orthorhombic MgAgZn2 [Cmmm] / PBEsol / volume 16 Å^3/atom
trigonal Mn6N [P-31m], +1.6% equibiaxial strain in (0001), other strain components zero / HSE06 / min. optical phonon freq. at Γ (imag. as negative) -60.31 cm-1
monoclinic Ag6AsPS8 [Pm], -0.8% uniaxial deformation along [100] / HSE06 / longest S bond length in the first coordination shell 2.591 angstrom / average transverse strain 0.260 %
tetragonal Ca2La4Sn2CN [I4/mmm] / r2SCAN / E_f -0.9 eV per atom
cubic TiPdPtIn [F-43m] / AM05 / volume 16 Å^3/atom
tetragonal ordered In0.25Ga0.5Al0.25As [P-42m] / r2SCAN+D3(BJ) (remark: doubtful: it includes the strain energy of another functional's geometry) / E_f -0.4 eV per atom
trigonal Sc2N [P-3m1] / PBEsol / min. optical phonon freq. at Γ (imag. as negative) 212.1 cm-1 / phonon resistivity ρ_ph perpendicular to c at T = 300 K 26.55 micro-ohm cm / phonon-induced electrical resistivity in the c direction at 300 K 45.17 micro-ohm cm / total EPC strength λ 0.320 / electronic MFP λ_e (T = 300 K) 4.402 nm
tetragonal Al4AsS3 [I4/mmm], +2.4% uniaxial deformation along [001] / HSEsol (remark: without LO-TO splitting) / highest optical phonon frequency at Γ 310 cm-1
orthorhombic Ta3TiW4 [Cmmm] / PBEsol / Debye characteristic temperature from elastic data 264.3 K
orthorhombic BeZn3S2Se2 [Cmm2], biaxially strained by +1% in the (001) plane / HSE06 / calculated E_g 3.3 eV
Ga2B2AsBi3 [C2] / PBEsol / min. optical phonon freq. at Γ (imag. as negative) 48.68 cm-1
orthorhombic Ca2ScSe3 [Immm] / r2SCAN / E_f -2.1 eV per atom
rhombohedral ordered Sn0.25Si0.75 [R3m] / PBEsol / volume 23 Å^3/atom
monoclinic ordered InAs0.25P0.25Sb0.5 [Cm] / HSE06 / calculated E_g 0.3 eV
Ti3Mo3AgAl [R3] / PET-MAD-S 1.6 (machine-learned potential) / E_f -0.1 eV per atom
orthorhombic Sr2Cu2In [Immm] / r2SCAN / volume 26 Å^3/atom
Mg4CdS5 [I-4m2] / PBEsol0 / calculated E_g 4.3 eV
monoclinic Ag5Sn [C2] / PBEsol (remark: without LO-TO splitting) / highest optical phonon frequency at Γ 167 cm-1
Ni2CuIn3 [P-3m1] / r2SCAN / volume 16 Å^3/atom
Mn2GaC MAX phase / PBEsol / bulk modulus B_0 183 GPa
CaZrGa [P4/nmm] / HSE06 / density of states within about 0.2 eV of the Fermi energy 0.452 states/eV per atom / Hill-averaged shear modulus G_H 20.23 GPa / Hill-averaged Young's modulus 53.31 GPa / stiffness matrix element C11 85.39 GPa / stiffness matrix element C12 11.89 GPa / stiffness matrix element C13 45.23 GPa
orthorhombic SrAu2GeSn [Imm2] / PET-OMat-S (machine-learned potential) (remark: without LO-TO splitting) / highest optical phonon frequency at Γ 197 cm-1
RbAgSeTe2 [C2/c] / PBEsol / volume 32 Å^3/atom
monoclinic Cu2HgSiSeTe3 [Cm] / PBEsol / volume 26 Å^3/atom
Ba2HfTiRh2Sb4 [C222] / AM05 / E_f -0.7 eV per atom
InAlN2 [R3m], +0.8% biaxial strain in the (10-10) plane / GW (G0W0@HSE06) / calculated direct band gap 2.159 eV [experiment: Al0.5In0.5N (alloy, wurtzite, P63mc): optical gap 2.56 eV (film, sputtered on sapphire, degenerate n-type 10^20-10^21 cm-3, Burstein-Moss shifted)]
trigonal ordered PtSSe0.5Te0.5 [P3m1] / rev-vdW-DF2 / E_f -0.4 eV per atom
Sc2Ag3 [I4/mmm], at 10 GPa / r2SCAN / min. optical phonon freq. at Γ (imag. as negative) 105.0 cm-1
tetragonal Fe4Al3Si [P4/mmm] / r2SCAN (remark: doubtful: it relaxed to a cell whose proportions differ from the given one's by over 8%) / density of states within about 0.2 eV of the Fermi energy 0.604 states/eV per atom / spin polarisation near the Fermi level -26.68 % / Hill-averaged shear modulus G_H 100.2 GPa / Hill-averaged Young's modulus 249.3 GPa / stiffness matrix element C11 307.8 GPa / stiffness matrix element C12 108.7 GPa
monoclinic Nb5VMo2 [C2], -4.5% uniaxial deformation along [100] / r2SCAN / volume 17 Å^3/atom
tetragonal B2PN [I-42d] / PBEsol / volume 9 Å^3/atom
orthorhombic calcium fluoride [Pnma] / r2SCAN+D3(BJ)-ATM (remark: doubtful: it includes the strain energy of another functional's geometry) / E_f -4.3 eV per atom [experiment: CaF2 (Fm-3m): formation enthalpy -290.3 kcal/mol, or -4.196 eV/atom]